InMg<sub>3</sub>Se<sub>4</sub> [P-43m] by r2SCAN+rVV10 -> unscreened free-carrier plasma energy ħω_p 2.30 eV, lowest plasmon frequency 0.93 eV, interband threshold energy E<sub>ib</sub> 1.44 eV, energy width of the transparent range above the plasmon 0.51 eV, solar absorptance α<sub>s</sub> (opaque) 80 %, VLT (10 nm film) 82 %
AuNiRh<sub>2</sub>Sc<sub>4</sub> [R-3m] by r²SCAN -> ⟨ε<sub>2</sub>^inter⟩ (800–2500 nm) 15
Au<sub>6</sub>MgSc<sub>2</sub> [C2/m] by r²SCAN -> imaginary part of the interband dielectric function at 3 eV 12, imaginary part of the interband dielectric function at 5 eV 9.8
Ba3SrCu2 [C2/m] by r2SCAN+rVV10 -> C<sub>44</sub> 8.5 GPa, C<sub>55</sub> 6.7 GPa, C<sub>66</sub> 7.3 GPa, C<sub>15</sub> 3.6 GPa, C<sub>25</sub> -0.5 GPa, C<sub>35</sub> 2.4 GPa
Ga<sub>2</sub>Ir<sub>2</sub>LaSr [P-3m1] by r²SCAN -> g(E<sub>F</sub>) 0.61 per eV per atom
GeP [R-3m] by r2SCAN+rVV10 -> plasma frequency ω<sub>p</sub> 0.74 eV, RMS Fermi velocity 3.70 ×10⁵ m/s, ρ<sub>0λ</sub> product 344 ×10⁻¹⁶ Ω m², minimum unscreened plasma frequency 0.61 eV, ħω_p (max) 0.95 eV, electrical resistivity times electron mean free path (ρ·λ) for transport along the best axis 231 ×10⁻¹⁶ Ω m²
SrLa4Y3Se8 [R-3m] by r2SCAN+rVV10 -> CIE 1976 lightness 62, CIELAB a* (+ red, − green) 1, b* coordinate in CIELAB colour space 38, C*<sub>ab</sub> 38
Pd6Sn2S [P-62m] by r²SCAN -> mean Bader basin volume V<sub>Bader</sub> of Pd 16.6 Å³, mean Bader basin volume V<sub>Bader</sub> of Sn 15.9 Å³, mean Bader basin volume V<sub>Bader</sub> of S 14.7 Å³
Ba<sub>2</sub>Bi<sub>2</sub>CaCuF<sub>14</sub> [C2/c] by r²SCAN -> splitting between the top valence band and the next same-spin band 0.00 eV, energy distance to the opposite-spin VBM 0.61 eV
AlAuBi [P4/nmm] by r²SCAN -> width of the photon-energy range with hyperbolic dispersion 0.00 eV, ⟨ε<sub>2</sub>^inter⟩ (800–2500 nm) 47
WPt4Cu [C2/m] by r²SCAN -> imaginary part of the interband dielectric function at 3 eV 21, imaginary part of the interband dielectric function at 5 eV 7.5
Bi<sub>5</sub>S<sub>2</sub>Se<sub>5</sub> [C2/m] by r2SCAN+rVV10 -> mean net atomic charge of Bi from Bader analysis 1.15 e, mean net atomic charge of Se from Bader analysis -0.79 e, mean net atomic charge of S from Bader analysis -0.90 e
CrMn<sub>6</sub>P<sub>4</sub> [P-6m2] by r²SCAN -> Fermi-level DOS projected onto Cr 3d orbitals (per eV per Cr atom) 0.26, Fermi-level DOS projected onto Mn 3d orbitals (per eV per Mn atom) 0.46, Fermi-level DOS projected onto P 3p orbitals (per eV per P atom) 0.11
Cs3Nd2BiSe6 [C2/m] by r2SCAN+rVV10 -> average volume per atom 34.0 Å³ per atom
F<sub>6</sub>HfMg [R-3] by r²SCAN -> mean Bader basin volume V<sub>Bader</sub> of Mg 4.5 Å³, mean Bader basin volume V<sub>Bader</sub> of Hf 9.7 Å³, mean Bader basin volume V<sub>Bader</sub> of F 16.4 Å³
Sr2Pt3CuGa4 [P-4m2] by r²SCAN -> imaginary part of the interband dielectric function at 3 eV 6.2, imaginary part of the interband dielectric function at 5 eV 5.0
C<sub>8</sub>H<sub>11</sub>Cl<sub>3</sub>CuN<sub>4</sub>O<sub>3</sub> [P-1] by r2SCAN+rVV10 -> ΔE<sub>f</sub> -0.43 eV per atom
Ca<sub>3</sub>Pt<sub>2</sub>Si<sub>4</sub> [C2/m] by r²SCAN -> imaginary part of the interband dielectric function at 3 eV 8.6, imaginary part of the interband dielectric function at 5 eV 6.4
C<sub>24</sub>H<sub>12</sub>F<sub>8</sub>I<sub>2</sub>N<sub>6</sub>O<sub>2</sub> [P-1] by r2SCAN+rVV10 -> effective mass of electrons 3.80 mₑ
Mg2VO4 [I41/amd] by r2SCAN+U shifted to the HSE06 gap -> long-wavelength limit of the optical refractive index n<sub>∞</sub> 1.91, optical permittivity ε<sub>opt</sub> 3.66, refractive index at a wavelength of 589 nm 1.97, Δn(λ → ∞) 0.011, optical anisotropy Δn (589 nm) 0.006, photon energy hν at the 1 per micron onset of direct absorption 2.57 eV
La4SnBiN [Cmcm] by r2SCAN+rVV10 -> minimum lanthanum–nitrogen bond distance d<sub>min</sub> 2.40 angstrom, minimum lanthanum–tin bond distance d<sub>min</sub> 3.26 angstrom, minimum lanthanum–bismuth bond distance d<sub>min</sub> 3.46 angstrom
AgAuCuZn<sub>2</sub> [Cmcm] by r²SCAN -> electric field gradient V<sub>zz</sub> at Cu 1.98 ×10²¹ V/m², electric field gradient asymmetry η at the copper nucleus 0.19, Cu quadrupolar coupling constant C<sub>Q</sub> (absolute value) 10.5 MHz, Cu NQR frequency ν<sub>NQR</sub> (highest line) 5.29 MHz, electric field gradient V<sub>zz</sub> at Ag -3.35 ×10²¹ V/m², electric field gradient asymmetry η at the silver nucleus 0.25
Mg<sub>11</sub>Sr<sub>3</sub> [Immm] by r²SCAN -> CIE 1976 lightness 90, CIELAB a* (+ red, − green) -1, b* coordinate in CIELAB colour space 0.00, C*<sub>ab</sub> 1
B<sub>2</sub>HfNb [Amm2] by r²SCAN -> ⟨ε<sub>2</sub>^inter⟩ (800–2500 nm) 14